First-principles data

| Crystal | Symmetry | Case | Theory | Remark | Result | lab value |
|---|---|---|---|---|---|---|
| La3 O6 Y1 | Cm, monoclinic | - | GGA-PBEsol | - | G_Hill 31.58 GPa; isotropic Young's modulus in the Voigt–Reuss–Hill (VRH) scheme 87.35 GPa; mixing energy relative to La₂O₃ and Y₂O₃ in the P3̄m1 structure 17.16 meV atom⁻¹; Poisson's ratio νH in the Hill approximation 0.383; polycrystalline longitudinal elastic wave velocity vl 5.053 km/s; vt (polycrystal) 2.199 km/s | - |
| zinc-blende beryllium selenide | - | iodine on the selenium site, 12.5% I doping | HSE | - | calculated largest energy gap near the Fermi level 2.208 eV; calculated HOMO-LUMO gap 0.000 eV | undoped BeSe (F-43m): band gap = 4.0 eV |
| Co3N | P6322 | Sb substituting for Co, 1 in 18 | r²SCAN | doubtful | electronic DOS in a window of about ±0.4 eV centered on the Fermi energy 0.771 states/eV per atom; spin polarization ratio near the Fermi energy -36.10 %; total magnetization of the cell 16.05 μ_B; maximum local spin moment 1.642 μ_B | - |
| C4 Nb3 W1 | R3̄m, rhombohedral | (112̄0) surface plane, 7.8 Å thick | WC | - | electronic DOS in a window of about ±0.2 eV centered on the Fermi energy 0.503 states/eV per atom | - |
| Al3 Ga3 P5 Sb1 | Cm, monoclinic | magnesium on the aluminum site (site 1 of 3), site fraction 1/9 | r²SCAN | - | lattice parameter a 17.41 Å; unit cell dimension b 3.896 Å; unit-cell parameter c 7.930 Å; average nearest-neighbor distance at the 4-coordinate dopant site 2.490 Å; change in average atomic volume 0.648 % | - |
| LaIrZn11 | P-1 | neutral Zn vacancy (next to 1 Ir, 1 La and 12 Zn), 26-atom cell, from the pure elements | SevenNet-l3i5 (machine-learned potential) | - | E_f 0.7 eV | - |
| Bi1 Sb2 Sc1 Se6 | Cm, monoclinic | 2D form, 2-layer-thick film | DFT-LDA | doubtful: the gap is so narrow that the bands may be inverted | orientationally averaged effective hole mass (harmonic average) 0.888 m_0 | - |
| Al2 Ti1 | I4/mmm, tetragonal | - | WC | - | electronic DOS in a window of about ±0.4 eV centered on the Fermi energy 0.657 states/eV per atom | - |
| C3 N2 Ti8 | C2/m, monoclinic | niobium on the titanium site (next to 3 C and 1 N), site fraction 1/16 | r²SCAN | - | substitutional energy 0.5 eV | - |
| Au1 Ba2 Br1 O2 | R3̄m, rhombohedral | (112̄0) surface plane, 4.3 Å thick | r2SCAN+D4 | - | γ_surf 0.5 J/m^2 | - |
| Cd2 Ge1 P4 Sn1 | I4̄, tetragonal | (100) surface plane, 14.5 Å thick | r²SCAN | - | electron affinity (EA) 4.1 eV | - |
| Co1 P2 Ru1 | P2₁/m, monoclinic | (001) surface plane, 17.3 Å thick | HSE | - | WF 5.3 eV | - |
| TiNb3CN3 | R3m | - | HSE03 | - | electronic DOS in a window of about ±0.2 eV centered on the Fermi energy 0.294 states/eV per atom | - |
| La2 O1 Se2 | Cmcm, orthorhombic | - | HSE | - | calculated E_gap 1.3 eV | - |
| Al4 Au3 Ca2 Si2 | Cmmm, orthorhombic | (110) surface plane, 12.2 Å thick | GGA-PBEsol | doubtful | electronic DOS in a window of about ±0.2 eV centered on the Fermi energy 0.393 states/eV per atom | - |
| Mg3BN3 | P63/mmc | - | RS-DDH | - | calculated largest energy gap near the Fermi level 3.375 eV; calculated HOMO-LUMO gap 3.375 eV | - |
| N2 Te1 Zr2 | P3̄m1, trigonal | - | DFT-LDA | - | electronic DOS in a window of about ±0.4 eV centered on the Fermi energy 0.136 states/eV per atom | - |
| Co2 Ga2 Y1 | Cmme, orthorhombic | zirconium on the yttrium site, site fraction 1/6 | MS-B86bl | - | electronic DOS in a window of about ±0.4 eV centered on the Fermi energy 0.678 states/eV per atom | - |
| Al2 Ca1 Rh2 | P4/nmm, tetragonal | - | r²SCAN | - | enthalpy of formation -0.9 eV atom⁻¹ | - |
| Pt2 S8 Sn1 Ti1 | P2/m, monoclinic | neutral antisite sulfur on the platinum sublattice (site 2 of 2), 24-atom host supercell | PBE0 | - | calculated largest energy gap near the Fermi level 0.348 eV; calculated HOMO-LUMO gap 0.348 eV | - |
| Ag1 Cu1 S2 Si1 Te2 Zn1 | C2, monoclinic | - | SevenNet-0 (machine-learned potential) | - | enthalpy of formation -0.3 eV atom⁻¹ | - |
| B1 Hf3 Ni2 Rh3 | P6̄2m, hexagonal | neutral nickel vacancy defect, 27-atom host supercell | SG4 | - | electronic DOS in a window of about ±0.4 eV centered on the Fermi energy 0.491 states/eV per atom | - |
| Fe6 Ge1 Si1 | P4/mmm, tetragonal | manganese on the iron site (next to 8 Fe and 4 Ge), site fraction 1/24 | GGA-PBEsol | - | electronic DOS in a window of about ±0.4 eV centered on the Fermi energy 0.912 states/eV per atom; spin polarization ratio near the Fermi energy -46.25 %; total magnetization of the cell 49.67 μ_B; maximum local spin moment 2.320 μ_B | - |
| Cd1 Cu2 Ge1 S2 Te2 | Fmm2, orthorhombic | neutral antisite germanium on the tellurium sublattice, 32-atom host supercell | r²SCAN | - | average outward displacement of the defect's nearest neighbors -0.169 Å; maximum host-atom displacement Δr_max 0.286 Å | - |